First-principles data

1. Cu2SnS3 (Cc), electrons: r2SCAN + spin-orbit coupling (remark: The undoped crystal's own electrons and holes change the coefficient by 10 μV/K or more up to 10¹⁸ per cm³ at 300 K, up to 10¹⁹ at 600 K and up to 10²⁰ at 900 K, and the second set's often at heavier doping and lower temperature too. Those values hang on the gap, and on giving electrons and holes the same relaxation time. r2SCAN usually makes a gap too narrow. HSE06 gives these bands a gap of 0.57 eV) S (900 K, doping 1e+18 cm⁻³) -24 uV/K, S (900 K, doping 1e+19 cm⁻³) -39 uV/K, S (900 K, doping 1e+20 cm⁻³) -120 uV/K
2. monoclinic Sr$_3$SeO$_6$ (P2$_1$/c, No. 14), mobile holes (h⁺): r2SCAN + spin-orbit coupling (remark: The holes are so heavy that they may hop rather than move in bands, which the calculation assumes) S (600 K, doping 1e+18 cm⁻³) 854 uV/K, S (600 K, doping 1e+19 cm⁻³) 656 uV/K, S (600 K, doping 1e+20 cm⁻³) 457 uV/K, S (600 K, doping 1e+21 cm⁻³) 261 uV/K
3. rhombohedral YInSeS (R3m, No. 160): r2SCAN+rVV10 (remark: without LO-TO splitting) highest phonon wavenumber at q = 0 (without LO–TO splitting) 245 cm^-1
4. monoclinic Y$_2$WO$_6$ (P2/c, No. 13): r²SCAN root mean square displacement (RMSD) of Y along the crystallographic a axis at 298 K 0.068 angstrom, root mean square displacement (RMSD) of Y along the crystallographic b axis at 298 K 0.064 angstrom, root mean square atomic displacement (Y, ∥ c, 298 K) 0.064 angstrom, root mean square displacement (RMSD) of W along the crystallographic a axis at 298 K 0.057 angstrom, root mean square displacement (RMSD) of W along the crystallographic b axis at 298 K 0.052 angstrom, root mean square atomic displacement (W, ∥ c, 298 K) 0.053 angstrom
5. tetragonal Mo5Si3 (I4/mcm): r²SCAN α$_V$/3 at 300 K 6.6 ppm/K, mean α$_L$ (300–1000 K) 7.3 ppm/K, coefficient of thermal expansion at 300 K in the full quasiharmonic approximation 6.9 ppm/K, electronic contribution to the CTE 0.1 ppm/K, Gruneisen constant at 300 K 1.92, isochoric temperature derivative of pressure at 300 K 5.0 MPa/K; vs lab value: linear thermal expansion coefficient = 6.7 10⁻⁶/K
6. LaIrSi (P213): PBEsol + spin-orbit coupling superconducting Tc (mu* = 0.10) 0.32 K, superconducting Tc (mu* = 0.16) 0.00 K
7. triclinic Ag$_6$BiF$_{12}$ (P$\bar{1}$, No. 2): r²SCAN average phonon frequency of the Ag atoms 109 cm^-1, average phonon frequency of the Bi atoms 106 cm^-1, average phonon frequency of the F atoms 216 cm^-1
8. orthorhombic Ag$_2$FeF$_5$ (Immm, No. 71): r2SCAN+U root mean square displacement (RMSD) of Ag along the crystallographic a axis at 298 K 0.111 angstrom, root mean square displacement (RMSD) of Ag along the crystallographic b axis at 298 K 0.142 angstrom, root mean square atomic displacement (Ag, ∥ c, 298 K) 0.138 angstrom, root mean square displacement (RMSD) of Fe along the crystallographic a axis at 298 K 0.078 angstrom, root mean square displacement (RMSD) of Fe along the crystallographic b axis at 298 K 0.091 angstrom, root mean square atomic displacement (Fe, ∥ c, 298 K) 0.112 angstrom
9. monoclinic NiS$_6$F$_2$ (C2/m, No. 12): r2SCAN+rVV10 and r2SCAN wavenumber ν̃ of the most intense IR line 627 cm^-1, intensity of the strongest IR band 387 km/mol, total integrated IR intensity 694 km/mol, frequency of the highest polar LO mode 647 cm^-1
10. trigonal SrGaGeH (P3m1, No. 156), mobile holes (h⁺): HSE06 + spin-orbit coupling S (300 K, doping 1e+18 cm⁻³) 369 uV/K, S (300 K, doping 1e+19 cm⁻³) 198 uV/K, S (300 K, doping 1e+20 cm⁻³) 79 uV/K, S (300 K, doping 1e+21 cm⁻³) 31 uV/K
11. orthorhombic Sr$_5$Rh$_{14}$B$_{10}$ (Fmmm, No. 69): PBEsol plasma frequency ω$_p$ 2.4 eV, root mean square electron velocity on the Fermi surface 0.40 ×10⁶ m/s, total DOS at the Fermi level (both spins) 0.19 per eV per atom, dimensionless electron–phonon coupling (EPC) strength λ 0.16, transport electron-phonon coupling constant 0.14, phonon energy at which the cumulative transport electron-phonon coupling reaches half its total 22 meV
12. monoclinic PdGeSeS$_2$ (C2/m, No. 12), at 600 K: r2SCAN+rVV10 median velocity of phonons carrying heat along the best-conducting direction 2.4 km/s, median lifetime of heat-carrying phonons along the direction of highest thermal conductivity 7.8 ps
13. ZnIn4P4S (R3m), P 2p3/2 core level: HSE06 binding energy relative to the valence band maximum 127.87 eV
14. ScNbO4 (Pnc2), electrons: HSE06 + spin-orbit coupling S (900 K, doping 1e+18 cm⁻³) -825 uV/K, S (900 K, doping 1e+19 cm⁻³) -627 uV/K, S (900 K, doping 1e+20 cm⁻³) -429 uV/K, S (900 K, doping 1e+21 cm⁻³) -233 uV/K
15. Ir2ZnB2 (I4/mmm): r²SCAN ħω_max 91 meV
16. brannerite-type MgV2O6 (C2/m): r²SCAN specific heat c$_v$ at 298 K 0.723 kJ/(kg K)
17. MgHg2S3 (Imm2): r2SCAN and r2SCAN+rVV10 (remark: signs depend on the cell's orientation) linear electrooptic coefficient r51 (ionic term) 7.57 pm/V, linear electrooptic coefficient r13 (ionic term) 5.73 pm/V, linear electrooptic coefficient r42 (ionic term) -4.52 pm/V, linear electrooptic coefficient r23 (ionic term) -3.61 pm/V, linear electrooptic coefficient r33 (ionic term) 0.13 pm/V
18. hexagonal Rb$_3$V$_2$Br$_9$ (P6$_3$/mmc, No. 194): r2SCAN+U+rVV10 vibrational contribution to the free energy at 50 K 18 meV per atom, vibrational contribution to the free energy at 100 K 9 meV per atom, vibrational contribution to the free energy at 200 K -22 meV per atom, vibrational contribution to the free energy at 298 K -65 meV per atom, vibrational contribution to the free energy at 600 K -242 meV per atom, vibrational contribution to the free energy at 1000 K -536 meV per atom
19. monoclinic AgBi$_3$S$_5$ (C2/m, No. 12): r²SCAN (remark: without LO-TO splitting) highest phonon wavenumber at q = 0 (without LO–TO splitting) 306 cm^-1
20. sulvanite-type Cu$_3$TaSe$_4$ (P$\bar{4}$3m, No. 215): r²SCAN frequency of the highest polar LO mode 284 cm^-1
21. TaNiAs (Pnma): r²SCAN cell volume per atom 14.0 Å³/atom
22. monoclinic Sr$_2$Hf$_3$O$_8$ (C2/m, No. 12), at 300 K: r²SCAN lattice thermal conductivity (k$_L$) 7.0 W/(m·K), isotope-pure lattice thermal conductivity (LTC) 7.0 W/(m·K), κ$_L$ at 100 nm grain size 3.9 W/(m·K), phononic thermal diffusivity 3.2 mm²/s, volumetric heat capacity at constant volume 2.17 MJ/(m³ K), heat-capacity-weighted mean anharmonic linewidth relative to frequency (%) 1.9
23. orthorhombic BaCaTi$_2$O$_6$ (Amm2, No. 38): r²SCAN spontaneous polarization 78.8 μC/cm², upper bound on the polarization switching barrier 18.7 meV per atom, polar double-well depth (upper bound) 18.7 meV per atom, ideal polarisation reversal field (upper limit) 5.5 MV/cm, nonpolar reference energy per atom above the polar state 18.7 meV per atom
24. hexagonal Sr$_4$Mn$_3$Ge$_3$O$_{15}$ (P6$_3$/m, No. 176): r2SCAN+U ΔH$_f$ -2.49 eV per atom